Computed values

With PBEsol, we obtain for BaPdAs2 (space group Cmcm) (on the lattice of BaPdSb2) a N(E) within ~0.2 eV of E_F of 0.435 states/eV per atom.
Calculations on Ru2AgGa4 (space group I4/mmm) with HSE06 yield a N(E) within ~0.2 eV of E_F of 0.289 states/eV per atom, a VRH shear modulus G of 52.55 GPa, an E_Hill of 141.4 GPa, an elastic stiffness constant C11 of 181.1 GPa, an elastic stiffness constant C12 of 157.4 GPa and an elastic stiffness constant C13 of 108.5 GPa.
Calculations on TaRu4CN4 (space group P3m1) with mBEEF yield a N(E) within ~0.2 eV of E_F of 0.758 states/eV per atom.
With HSE06, we obtain for La2CdCu (space group Amm2) a N(E) within ~0.2 eV of E_F of 0.654 states/eV per atom and a ⟨v_F⟩ of 3.329 10⁵ m/s.
Calculations on SnC6Si (space group P3m1) with AM05 yield a N(E) within ~0.2 eV of E_F of 0.177 states/eV per atom.
With WC, we obtain for HfNb3C4 (space group Cmmm) a N(E) within ~0.2 eV of E_F of 0.356 states/eV per atom.
With LDA, we obtain for ordered Cs0.5K0.5InPb (space group P4mm) (+3.38% [100]/[001] shear strain) (remark: doubtful) a N(E) within ~0.2 eV of E_F of 0.173 states/eV per atom.
With vdW-DF-cx, we obtain for Zr2Nb (space group I4/mmm) (with the lattice vectors of Ta2Nb) a N(E) within ~0.2 eV of E_F of 1.474 states/eV per atom and a ⟨v_F⟩ of 4.126 10⁵ m/s.